Q: What does r2SCAN on HSE06 geometries give for lutetium replacing hafnium (LuHf) in baddeleyite-type HfO2 (charge 0, spin 1/2, about C1 symmetry, nucleus: Lu with 7 O at 2.14 to 2.33 Å, part of the defect, 2.25 Å from the atom with the most spin) (remark: a lower, rearranged state exists)?
A: The N↑ − N↓ in the atom's Voronoi cell is 0.009 electrons.

Q: What does DFT-HSE06 give for Os on Si's site in 4H-SiC [P63mc] (4H polytype, charge +1, spin 1/2, on the quasi-cubic site of Si, about Cs symmetry, nucleus: Si with 4 C at 1.87 to 1.90 Å, 3.14 Å from the atom with the most spin, mean of 2 alike)?
A: The N↑ − N↓ in the atom's Voronoi cell is 0.015 electrons, the local s-channel spin population (PAW-sphere projection) is 0.003 electrons, the p contribution to the site's PAW-sphere spin magnetisation is 0.009 electrons and the integrated d spin density inside the atomic PAW sphere is 0.001 electrons.